When the reaction Ru(CH2CHCHCH2)(PhEt)(g) + 12 HCOOH(g) → Ru(s) + 24 CO(g) + 20 H2(g) (PhEt: ethylbenzene) is calculated with ωB97M(2) with measured sublimation enthalpies (remark: the same calculation in ωB97M-V missed its lab check), the reaction enthalpy ΔH at T = 298 K is 18.29 eV.
We ran ωB97M-V with measured sublimation enthalpies and rev-vdW-DF2's formation energy of the solid on the reaction Ti(N(CH3)2)4(g) + 4 SiHCl3(g) → TiSi2(s) + 2 SiCl4(g) + 4 CH3NCH2(g) + 2 H2(g) + 4 HCl(g) (remark: this method missed its lab check) and found that its reaction enthalpy ΔH at T = 298 K is 6.70 eV.